First-principles data

substrate-free HfO2 film 6 cation layers thick, cut parallel to the (001) plane of the tetragonal P42/nmc crystal, indexing cell 3.6 Å × 3.6 Å × 5.2 Å, HF uptake of 2 per 25 Å² per side
functional: one-shot HSE06 on r2SCAN+rVV10 orbitals and geometries
remark: not checked against measurements; it may have no barrier to the lower form; sensitive to the arrangement of H; only metastable; the k-mesh can miss a band edge
ionisation energy (mean of both faces): 8.25 eV
electron affinity (mean of both faces): 2.30 eV
calculated band gap (counting any surface states): 5.95 eV

a free-standing (111) film of 2 cation layers cut from polar orthorhombic (Pca21) ZrO2, polar axis c, with 4 H2O taken up on each face per 46 Å² cell
functional: HSE06 on r2SCAN+rVV10 geometries
remark: this method missed its lab check; some molecules are loosely bound and turn easily; sensitive to the arrangement of H; the k-mesh can miss a band edge
ionisation energy (from the bulk band edge, polarization's positive face): 6.49 eV
ionisation energy (from the bulk band edge, polarization's negative face): 6.87 eV

a free-standing (112) film of 16 cation layers cut from tetragonal (P42/nmc) Hf0.5Zr0.5O2, indexed on a 3.6 × 3.6 × 5.2 Å cell, Hf and Zr in alternate planes, bare
functional: r2SCAN+rVV10
remark: the same calculation in HSE06 missed its lab check; it may have no barrier to the lower form; only metastable; the k-mesh can miss a band edge
ionisation energy (from the bulk band edge, mean of both faces): 7.26 eV